With PBEsol, we obtain for Ge3Hf3N8 [R3] a harmonic mean of the directional hole effective masses of 1.287 m_0.
Calculations on hexagonal lanthanum oxysulfide (+1.2% isotropic strain within the (10-10) plane) with rSCAN yield a harmonic mean of the directional hole effective masses of 1.325 m_0.
Calculations on AgBiTa2O7 (silver bismuth tantalum oxide) [P4/mmm] with PBEsol yield a harmonic mean of the directional hole effective masses of 0.828 m_0.
Calculations on Ge3SiO8 [C2] (+2% biaxial strain in the (001) plane) with PBEsol yield a harmonic mean of the directional hole effective masses of 2.815 m_0, an elastic strain energy of 1.263 meV/atom and a mean in-plane normal stress in the tension-positive convention of 0.891 GPa.
Calculations on BaPbZr2O6 (barium lead zirconium oxide) [P4/mmm] (+1% isotropic strain within the (001) plane) with LAK (remark: doubtful) yield a harmonic mean of the directional hole effective masses of 1.587 m_0.
With r2SCAN+rVV10, we obtain for Rb2TeCl3Br3 [R3m] a harmonic mean of the directional hole effective masses of 1.583 m_0.
With PBE, we obtain for ordered Zr0.75Ti0.25O2 [I-42m] a harmonic mean of the directional hole effective masses of 1.665 m_0.
Calculations on Al2BN3 [P63mc] with LDA yield a harmonic mean of the directional hole effective masses of 0.792 m_0.
With PBEsol, we obtain for wurtzite CdTe [P63mc] (-1% uniaxial strain along [1-100]) a harmonic mean of the directional hole effective masses of 0.166 m_0, an elastic strain energy of 0.458 meV/atom and a stress along the uniaxial loading direction (positive for tension) of -0.391 GPa. Measurements on unstrained CdTe (zincblende, F-43m) find a hole mass of 0.66 m_e (77 K).
Calculations on wurtzite magnesium oxide [P63mc] (+3% isotropic strain within the (11-20) plane) with LDA yield a harmonic mean of the directional hole effective masses of 1.011 m_0.
With PBE, we obtain for 4H-silicon carbide (uniaxial [1-100] strain of +2.4%) a harmonic mean of the directional hole effective masses of 0.702 m_0, an elastic strain energy of 8.441 meV/atom and a stress along the uniaxial loading direction (positive for tension) of 10.73 GPa. As measured, unstrained SiC (4H, P63mc) has a hole mass of 1 m_e (density-of-states).
With PBEsol, we obtain for HfZrGe2O8 [I-4] (+0.75% isotropic strain within the (001) plane) (remark: doubtful) a harmonic mean of the directional hole effective masses of 4.535 m_0.